Calculated properties

compound; symmetry; system; functional; remark; result
isolated neutral Tc–Tc diatomic system; -; head-on impact, CM-frame energies, lowest electronic state obtained; scalar-relativistic LDA; not checked against measurements; "distance of closest approach (at 1000 eV) 0.677 Å; distance of closest approach (at 3000 eV) 0.4805 Å"
bare tungsten(110); -; "pentakis(dimethylamido)tantalum adsorbed on a full inhibitor layer of aniline (bound by aniline → C6H6N* + ½ H2; 2.0 per nm²), 10 Pa gas pressure, 1.48 nm² cell"; transition-state theory on optB88-vdW//r²SCAN+rVV10; "not checked against measurements; with estimated vibrations"; log10 of the equilibrium fractional coverage by the intact molecule, ignoring reactions (250 °C) -4.5
amorphous In-Ga-Zn-O (In:Ga:Zn = 1:3:6); -; "Ga atom (with a share of the trapped electrons; neighbours O at 1.90, 1.92 and 1.92 Å; nearest metal Zn at 2.45 Å; 1.6 Å from the defect) at an O vacancy (charge 0; the missing O was bonded to 1 Ga and 2 Zn; nearest metals Zn at 1.6 Å, Ga at 1.6 Å, Zn at 2.2 Å, Zn at 2.6 Å and Ga at 3.3 Å)"; DFT (r2SCAN); "such values missed their lab check; a learned potential made the glass"; "quadrupole coupling C_Q of ⁷¹Ga -22.8 MHz; field-gradient asymmetry η 0.25"
amorphous In-Ga-Zn-O (In:Ga:Zn = 3:1:2); -; "In atom (bonded to 6 O; to 5 O without the defect; 3.88 Å from the defect) at interstitial H (charge -1; as H on metal; nearest metals In at 1.8 Å, In at 2.0 Å, In at 2.8 Å, In at 3.0 Å and In at 3.4 Å)"; LAK on r²SCAN geometries; "such values missed their lab check, which had only other elements; a learned potential made the glass; usually not the lowest form at this charge; includes a lasting rearrangement of the glass"; quadrupole coupling C_Q of ¹¹⁵In 399 MHz
RuAl; Pm-3m; Ru vacancy at the antiphase boundary on (112), with a shift of 1/2[11-1], after sliding sideways from the ideal structure; DFT (r2SCAN); "not checked against measurements; may be too low, as whole planes slid"; segregation energy (on the site nearest the fault plane, negative if bound) -0.114 eV
amorphous In-Ga-Zn oxide (In:Ga:Zn = 2:2:1); -; "O atom (bonded to 2 In, 1 Ga and 1 Zn; 3.84 Å from the defect) at interstitial H (charge +1; as a hydroxyl; nearest metals Ga at 2.3 Å, Ga at 2.5 Å, Zn at 2.6 Å, In at 2.7 Å and Zn at 3.2 Å)"; HSE06 on r²SCAN geometries; "such values missed their lab check; a learned potential made the glass"; quadrupole coupling C_Q of ¹⁷O -2.93 MHz
the Σ3 (110) twist grain boundary in fcc Cu; -; -; DFT (PBEsol); "not checked against measurements; a lower structure may exist; the cut leaves faces that lie above the crystal's plain ones"; work of separation 3.24 J/m²
a free-standing (011) film of 6 cation layers cut from polar orthorhombic (Pca21) HfO2; -; polar axis c, bare; r²SCAN+rVV10; "not checked against measurements; it may have no barrier to the lower form; only metastable"; "mean bond length of O bound to 2 cations (at the polarization's positive face) 2.00 Å; mean Bader charge of O bound to 2 cations (at the polarization's positive face) -1.26 e; mean bond length of O bound to 3 cations (at the polarization's positive face) 2.14 Å; mean Bader charge of O bound to 3 cations (at the polarization's positive face) -1.34 e"
the gas-phase dissociative ionization e⁻ + CoClBr → CoBr + Cl⁺ + 2 e⁻; -; -; CCSD(T)//ωB97X-D3(BJ); not checked against measurements; thermochemical threshold energy at 0 K 17.18 eV
interstitial F in amorphous In-Ga-Zn oxide (In:Ga:Zn = 10:1:1); -; at a site where it rests at charge -1 as a fluoride ion, with F bonded to In at 2.19 Å, In at 2.28 Å, In at 2.32 Å, Fermi level at the conduction band minimum, against ½F2; DFT (r2SCAN); "a learned potential made the glass; not checked against measurements; one site in one model"; formation energy (charge -1) -2.39 eV
Ga2O3 in the amorphous state; -; 108 O atoms, defect-free, melt-quenched sample 2; DFT (r2SCAN); "not checked against measurements; a learned potential made the glass"; "mean initial-state O 1s binding-energy shift (of the 3 bonded to 2 Ga, relative to the mean of all) -0.77 eV; mean initial-state O 1s binding-energy shift (of the 93 bonded to 3 Ga, relative to the mean of all) 0.02 eV; mean initial-state O 1s binding-energy shift (of the 12 bonded to 4 Ga, relative to the mean of all) 0.05 eV"
amorphous MoO3 with 4.1 OH/nm² (model of the native oxide on Mo); -; "MoO2Cl2 adsorbed on a full inhibitor layer of butylphosphonic acid (bound by BuPO3H2 + OH* → PC4H10O3* + H2O; 3.4 per nm²), less one molecule per cell,, 10 Pa gas pressure, 1.46 nm² cell"; transition-state theory on ωB97M-V//r²SCAN+rVV10; "not checked against measurements; one patch of a glass that a learned potential made; the reference layer relaxed to a lower form; with estimated vibrations"; log10 of the equilibrium fractional coverage by the intact molecule, ignoring reactions (400 °C) -8.5
bare ruthenium(0001); -; "reaction Ru(chd)(CO)3 → C9H7O3Ru* + H* (by C-H scission; Ru(chd)(CO)3 = tricarbonyl(1,3-cyclohexadiene)ruthenium), 1.01 nm² periodic slab model"; rev-vdW-DF2//r²SCAN+rVV10; not checked against measurements; reaction energy (from the separated reactants to the adsorbed products) -3.01 eV
α-Ti; -; W_Ti defect; DFT (PBEsol); this method missed its lab check; "relaxation volume -1.8 Å³; slope of the formation energy with tensile biaxial strain in the (001) plane 22 meV/%; slope of the formation energy with tensile strain under uniaxial stress along [100] (minimum over orientations) -37 meV/%; slope of the formation energy with tensile strain under uniaxial stress along [100] (maximum over orientations) 28 meV/%"
orthorhombic La2Au; Pnma, no. 62; r²SCAN meta-GGA geometry, axes labelled c, a, b from longest to shortest; r²SCAN + spin-orbit coupling; -; ballistic conductance per area (across the (111) plane) 0.371 ×10¹⁵ S/m²
hexagonal MoP; P-6m2, no. 187; unsupported 1.68-nm-thick nanosheet with (10-10) faces, made, thickness: 12 atomic layers, surfaces: nonequivalent, top termination: P, temperature: 300 K, current direction: [1-210]; PBEsol + non-self-consistent spin-orbit coupling on rescaled r²SCAN geometries; not checked against measurements; "ballistic conductance per width (Fermi level shifted by -0.2 eV) 12.3 G₀/nm; ballistic conductance per width (Fermi level shifted by -0.1 eV) 12.4 G₀/nm; ballistic conductance per width (Fermi level shifted by +0.1 eV) 11.9 G₀/nm; ballistic conductance per width (Fermi level shifted by +0.2 eV) 11.6 G₀/nm"
reaction Mo(acac)* + O* → Mo* + CH3C(O)2CHC(CH3)O* on Mo(110); -; acac: acetylacetonate; RPBE//rev-vdW-DF2; this method puts whole depositions too far uphill; reaction energy (each species adsorbed separately) 1.37 eV
single Au adatom on clean AlN(10-10); -; -; transition-state theory on rev-vdW-DF2 with r²SCAN+rVV10's prefactor; the same calculation in r2SCAN+rVV10 missed its lab check on barriers; "rate per path of hopping in the second easiest direction (25 °C) 5.7 s⁻¹; rate per path of hopping in the second easiest direction (100 °C) 1300 s⁻¹; rate per path of hopping in the second easiest direction (250 °C) 680000 s⁻¹; rate per path of hopping in the second easiest direction (400 °C) 2.1e+07 s⁻¹"
gas-phase reaction Ga(nacnac)3 → Ga(nacnac)2 + nacnac; -; nacnac: N,N'-dimethyl-2,4-pentanediiminato; ωB97M-V//PBE0-D3(BJ); "not checked against measurements; the program warned about an electronic state"; "bond dissociation enthalpy at 298 K 329.4 kJ/mol; Gibbs energy of reaction at 298 K and 1 bar 247 kJ/mol; Gibbs energy of reaction at 500 K and 1 bar 193 kJ/mol; Gibbs energy of reaction at 700 K and 1 bar 141 kJ/mol"
4H-SiC; -; nearest-neighbor C_i–P_Si pair, 4H polytype, charge 0, spin 1/2, on the hexagonal site of Si, about Cs symmetry, nucleus: C with 1 C at 1.40 Å and 3 Si at 1.83 to 1.88 Å, 1.4 Å from the atom with the most spin; hybrid DFT (HSE06); -; "principal ¹³C hyperfine value (smallest in size) -15.7 MHz; principal ¹³C hyperfine value (middle in size) -18.2 MHz; principal ¹³C hyperfine value (largest in size) 19.7 MHz; core-polarization part of the isotropic ¹³C hyperfine coupling -12.1 MHz"
gas-phase reaction CH3C(O)OH + Si(OCH3)(OSiH3)3 → Si(OH)(OSiH3)3 + CH3OC(CH3)O; -; "second reactant: a molecular model of a methoxy group; surface modeled: silica"; transition-state theory with Eckart tunneling on PW6B95-D3(BJ)//ωB97X-D3(BJ); not checked against measurements; "log10 of the rate constant in cm³ molecule⁻¹ s⁻¹ (100 °C, high-pressure limit) -50.4; log10 of the rate constant in cm³ molecule⁻¹ s⁻¹ (200 °C, high-pressure limit) -43.2; log10 of the rate constant in cm³ molecule⁻¹ s⁻¹ (300 °C, high-pressure limit) -38.5; log10 of the rate constant in cm³ molecule⁻¹ s⁻¹ (400 °C, high-pressure limit) -35.1"
adsorbate-free Si(001)-2×1 with SB steps in the rebonded configuration; -; reaction BH3(g) → BH2* + H* (dissociative adsorption) at two neighbouring rebonded atoms at a step's foot (bare Si and bare Si), 4.73 nm² simulation cell; r²SCAN+rVV10; "other bonds change too; the steps were kept buckled, though a level form with spins is lower in some methods"; zero-point correction to the adsorption energy before reaction 0.06 eV
a-SiO2 (4.1 OH/nm²); -; "etch step (*O)2Si(OH)2 + H2O(g) + H2O(g) → (*O)Si(OH)3 + *OH + H2O(g) (H2O breaking the Si-O back bond, with a second H2O as the proton's relay; once the site has reacted with 1 H2O), scission of the 1.63 Å bond at the Si with starting Si-O bonds of 1.62, 1.63, 1.63 and 1.64 Å, in-plane cell area 1.45 nm²"; r²SCAN+rVV10; "one patch of a glass that a learned potential made; one site of one small amorphous model; the surface is metastable, as it has a lower form; charges from the smooth valence density"; Bader charge of the reacting Si atom at the transition state 3.24 e
gas-phase electron-impact dissociative ionization MoF3(NH2) + e⁻ → NH2⁺ + MoF3 + 2e⁻; -; -; ωB97M-V//ωB97X-D3(BJ); not checked against measurements; thermochemical threshold energy at 0 K 13.98 eV
low-density amorphous InGaZnO4 (4.75 g/cm³); -; "In atom (bonded to 4 O and 1 H; to 5 O without the defect; 2.12 Å from the defect) at interstitial H (charge -1; as H on metal; nearest metals Zn at 1.6 Å, In at 2.1 Å, Zn at 2.1 Å, Ga at 3.0 Å and In at 3.2 Å)"; LAK on r²SCAN geometries; "such values missed their lab check, which had only other elements; a learned potential made the glass; usually not the lowest form at this charge"; quadrupole coupling C_Q of ¹¹⁵In -160 MHz
CO on a tetragonal MoSi2(110) surface terminated by both Mo and Si atoms; -; -; r²SCAN+rVV10//rev-vdW-DF2; the same calculation in rev-vdW-DF2 missed its lab check; "adsorption energy (negative if bound) -2.08 eV; formation energy (against CH4(g), H2O(g) and H2(g)) 0.99 eV"
Br atom elimination from RuBr2 upon gas-phase electron capture to leave the RuBr⁻ anion; -; -; B2GP-PLYP-D3(BJ)//ωB97X-D3(BJ); not checked against measurements; thermochemical threshold energy at 0 K 1.89 eV
cubic CoSi2; Fm-3m, no. 225; randomly distributed substitutional B on Si sites, 4% of Si sites, equivalent to 2.9 per 100 total lattice sites, no thermal vibrations, isotropic average; PBEsol + Kubo-Greenwood; not checked against measurements; "residual resistivity 60.4 μΩ cm; residual resistivity per defect concentration 21 μΩ cm per % of sites"
wurtzite ZnO with 4.17% uncompensated vacancies on the oxygen sublattice; -; no external stress, supercell composition Zn48O46, one polar domain; DFT-LDA; not checked against measurements; "elastic constant C11 214 GPa; elastic constant C12 129 GPa; elastic constant C13 110 GPa; elastic constant C33 219 GPa; elastic constant C44 39 GPa"
the gas-phase ligand exchange BCl3 + AlI3 → BCl2I + AlClI2; -; -; CCSD(T)//ωB97X-D3(BJ); "not checked against measurements; its basis overbinds saddles with such heavy atoms, so the barrier is probably too low"; transition-state enthalpy at 298 K (relative to the separated reactants, singlet path, step 1 of 2) -10.2 kJ/mol
AlSb; F-43m; interstitial C; hybrid DFT (HSE06); "a lower state may be missing; spin-orbit coupling matters here, and is left out; this method missed its lab check"; "transition level above valence band (+1/0) 0.21 eV; transition level below conduction band (+1/0) 1.54 eV"
tetragonal NbP; I41md, no. 109; unsupported 1.09-nm-thick nanosheet with (112) faces, made, 10-atomic-layer film with inequivalent surfaces, Nb termination on top, at 300 K, current parallel to [1-10], atomic-sphere projection; DFT (r2SCAN); "magnetic here, unlike the bulk, perhaps spuriously; functionals differ widely on its moments"; "share of the ballistic conductance (layer 7 from the top, Nb) 10.1 %; share of the ballistic conductance (layer 8 from the top, P) 0.6 %; share of the ballistic conductance (layer 9 from the top, Nb) 25.7 %; share of the ballistic conductance (layer 10 from the top, P) 1.4 %"